Calculated properties

| Formula | Space group | Case | Method | Remark | Formation energy E_f [eV] |
|---|---|---|---|---|---|
| rhombohedral ordered Ga0.875Al0.125As0.875Sb0.125 | R3m | V_Ga⁰ (site 2 of 7), 48-atom supercell, referenced to the pure elements | PET-OMat-S+D3(BJ) (machine-learned potential) | - | 1.13 |
| tetragonal AlNb2Sb3 | P-4m2 | Al_Sb⁰ (8-fold site), 24-atom supercell, referenced to the pure elements | PBEsol | - | 0.04 |
| tetragonal ordered HfTa0.5Nb0.5C2 | I4/mmm | N_i⁰, 32-atom supercell, referenced to the pure elements | PBEsol | - | 3.47 |
| monoclinic AlBa2Te4 | P2_1/m | V_Te⁰ (site 2 of 3), 28-atom supercell, referenced to the pure elements | vdW-DF3-opt2 | doubtful: it includes the strain energy of another functional's geometry | 2.41 |
| monoclinic CaCs2Se2 | C2/c | O_i⁰, 30-atom supercell, referenced to the pure elements | LDA | doubtful: it includes the strain energy of another functional's geometry | -1.62 |
| tetragonal HfNbO6Pb2 | I4mm | V_O⁰ (site 3 of 3), 30-atom supercell, referenced to the pure elements | MACE-MPA-0 (machine-learned potential) | - | 5.20 |
| trigonal Bi2Pb2Po2S3 | P-3m1 | V_S⁰ (next to 3 Bi and 3 Pb), 36-atom supercell, referenced to the pure elements | r²SCAN | doubtful: it includes the strain energy of another functional's geometry | 2.23 |
| monoclinic AsBr2IZn3 | Pm | I_i⁰, 28-atom supercell, referenced to the pure elements | LDA | doubtful: it includes the strain energy of another functional's geometry | 0.47 |
| hexagonal ordered Hf2CSi0.5Ge0.5 | P-6m2 | Ge_C⁰, 32-atom supercell, referenced to the pure elements | r²SCAN | - | 3.82 |
| Zr2CuS4 | I41/amd | neutral Cu vacancy, 28-atom cell, from the pure elements | LDA | doubtful: it includes the strain energy of another functional's geometry | 0.02 |
| MgNiSi | I4/mmm | neutral Si vacancy, 30-atom cell, from the pure elements | HSE06 | doubtful: it includes the strain energy of another functional's geometry | 1.60 |
| trigonal ordered Cd0.5Hg0.5Se0.5Te0.5 | P3m1 | Hg_Te⁰ (next to 1 Cd and 3 Hg), 32-atom supercell, referenced to the pure elements | r²SCAN | - | 1.55 |
| trigonal CsO8S2V | P-3 | neutral vanadium antisite on the S site, 36-atom supercell, referenced to the pure elements | PBEsol | - | -3.60 |
| rhombohedral AsGa7P6 | R3m | Cu_i⁰, 42-atom supercell, referenced to the pure elements | HSE06 | doubtful: it includes the strain energy of another functional's geometry | 2.39 |
| Ba3MgY3Se8 | R-3m | neutral Y vacancy, 30-atom cell, from the pure elements | r²SCAN+SOC | doubtful: it includes the strain energy of another functional's geometry | 5.24 |
| Rb2NaAlH6 | Fm-3m | neutral Na vacancy, 40-atom cell, from the pure elements | HSE06 | doubtful: it includes the strain energy of another functional's geometry | 3.05 |
| monoclinic Cd3Mg2Se6Zn | Cm | V_Mg⁰ (site 1 of 2), 36-atom supercell, referenced to the pure elements | HSE06 | doubtful: it includes the strain energy of another functional's geometry | 5.77 |
| hexagonal Al3NiY3Zn2 | P-62m | V_Y⁰, 27-atom supercell, referenced to the pure elements | HSE06 | doubtful: it includes the strain energy of another functional's geometry | 3.53 |
| TiSnS3Se | - | neutral S vacancy (site 2 of 3) in a sheet, 36-atom cell, from the pure elements | optB88-vdW | doubtful: it includes the strain energy of another functional's geometry | 0.14 |
| tetragonal GeNbSc | I4/mmm | V_Ge⁰, 30-atom supercell, referenced to the pure elements | SCAN | doubtful: it includes the strain energy of another functional's geometry | 3.40 |
| monoclinic BaGaS4Sb | P2_1/m | V_S⁰ (site 3 of 3), 28-atom supercell, referenced to the pure elements | LDA | doubtful: it includes the strain energy of another functional's geometry | 1.78 |
| Y4GaTeSe2 | P2/m | neutral Y vacancy (next to 1 Ga, 3 Se and 2 Te), 32-atom cell, from the pure elements | PBEsol | - | 2.03 |
| monoclinic Bi2Se3 (bismuth selenide) | P2_1/m | V_Bi⁰ (site 1 of 2), supercell size: 40 atoms, chemical potential limit: Se-rich | optPBE-vdW | doubtful: it includes the strain energy of another functional's geometry | 1.50 |
| cubic CoGeLiZr | F-43m | Ge_Li⁰, 32-atom supercell, referenced to the pure elements | PBEsol | doubtful | 2.63 |